Simulation summary

We ran rev-vdW-DF2 on CH3 adsorbed on Ru(0001) precovered with 5.9 Cl per nm² (1.02 nm² cell) (remark: this method missed its lab check on clean surfaces) and found that its adsorption energy ΔE_ads (exothermic negative) is -2.10 eV and its shift in adsorption energy vs. the clean surface (positive if weaker) is 0.39 eV.